{"formula": "Sc3Zn4Si2", "sg": "P-62m, #189", "xc": "DFT (r2SCAN)", "formation enthalpy [eV per atom]": -0.6}